First-principles data

Calculations on a neutral Mo vacancy in Mo5Al22 (Fdd2) (site 16b at 0.03 0.14 0.77, Mo-rich) with DFT (r2SCAN) yield an unrelaxed defect formation energy of 3.16 eV and a change in total magnetic moment of 0.0 μ_B.